formula, space group, case, method, result
Cd3Sn2Se4Te, R3m, keeping the Pb3Sn2Se4Te lattice, r2SCAN, mean distance to the nearest neighbour 2.817 Å; mean distance from the Cd site to its 6 nearest neighbours 3.102 Å
In5NAs4, Imm2, -, HSE06, formation energy -0.17 eV/atom